DFT results

- Sc3In2AlN6 in P2/m: PET-OMat-S+D3(BJ) (machine-learned potential) volume 11.2 Å³/atom
- zinc-blende cadmium(II) telluride in F$\bar{4}$3m, cubic, (110) slab, slab thickness = 4.6 Å: revPBE (remark: doubtful: it includes the strain energy of another functional's geometry) surface energy 0.08 J/m2
- Na$_{6}$AuCuO$_{4}$ in Cmmm, orthorhombic: WC (remark: doubtful) hole mass (harmonic mean over directions) 6.022 m_e
- Tl$_{3}$Br$_{2}$I in P$\bar{6}$m2, hexagonal, neutral Tl-site vacancy ($\mathrm{V_{Tl}}$) (next to 3 Br and 3 I), 24-site supercell: DFT-PBEsol (remark: doubtful: the moment doesn't fit the electron count, so bands are partly filled on this k-mesh) net spin moment of the cell 0.578 μB, largest spin moment on one atom 0.050 μB
- CaBe$_{2}$Ge$_{2}$ in P4/nmm, tetragonal, (100) slab, slab thickness = 5.9 Å: rSCAN (remark: doubtful) density of states within about 0.2 eV of the Fermi level 0.440 states/eV per atom
- FePt$_{4}$Ni$_{3}$ in P$\bar{4}$m2, tetragonal: DFT (LDA) lattice constant a 3.683 Å, lattice constant c 7.519 Å
- MoSeTe in P-3m1, sheet, 1 layer: DFT (LDA) cleavage energy 0.23 J/m2
- PdNi$_{5}$Al$_{6}$ in C2/m, monoclinic: DFT-PBEsol shortest distance between two atoms 2.471 Å
- GeSi5 in P3m1, neutral F interstitial, 24-atom cell, Ge-rich: WC (remark: doubtful: it includes the strain energy of another functional's geometry) formation energy -1.36 eV
- Al$_{5}$Cu$_{4}$Ni in C2/m, monoclinic: SevenNet-0 (machine-learned potential) shear modulus (Hill average) 29.98 GPa, Young's modulus (Hill average) 82.42 GPa, highest zone-centre vibration of the computed cell 347.3 cm⁻¹, energy of mixing from AlCu and AlNi in the C2/m structure -13.45 meV/atom, Poisson's ratio (Hill average) 0.374, longitudinal speed of sound in a polycrystal 5.252 km/s
- wurtzite gallium mononitride in P6$_{3}$mc, hexagonal, (10$\bar{1}$0) slab, slab thickness = 8.3 Å: HSE06@PBE theoretical band gap 2.86 eV; vs measured: bulk GaN (P63mc): band gap 3.45 eV (298 K, direct)
- zinc-blende InSb in F-43m: DFT (r2SCAN) (remark: doubtful: it includes the strain energy of another functional's geometry) formation energy -0.24 eV/atom; vs measured: formation enthalpy -30.7 kJ/mol (ZnS type, 298 K)